1. C12H16CuN4O4 [P21/c]: r²SCAN+rVV10 shifted to the HSE06 gap absorption threshold for vertical transitions at α = 1 μm⁻¹ 3.99 eV, calculated onset energy in excess of the band gap E<sub>g</sub> 0.00 eV, absorption threshold for vertical transitions at α = 10 μm⁻¹ 5.92 eV, absorption coefficient at 589 nm from direct transitions 0.00 per μm, limiting efficiency of a 0.5-micrometre-thick solar cell based on the direct absorption spectrum 0.0 %
2. HfSrSb<sub>2</sub> [R-3m]: r²SCAN+rVV10 mean Bader atomic volume of strontium 20.1 Å^3, mean Bader atomic volume of hafnium 16.5 Å^3, mean Bader atomic volume of antimony 41.0 Å^3
3. C<sub>16</sub>H<sub>16</sub>N<sub>2</sub>OS [P-1]: r²SCAN+rVV10 mean Bader atomic volume of carbon 10.2 Å^3, mean Bader atomic volume of hydrogen 6.2 Å^3, mean Bader atomic volume of oxygen 16.5 Å^3, mean Bader atomic volume of nitrogen 13.0 Å^3, mean Bader atomic volume of sulfur 30.4 Å^3
4. Sc<sub>5</sub>TeSe<sub>5</sub> [C2/m]: r2SCAN mean Bader atomic volume of scandium 11.4 Å^3, mean Bader atomic volume of tellurium 34.5 Å^3, mean Bader atomic volume of selenium 32.1 Å^3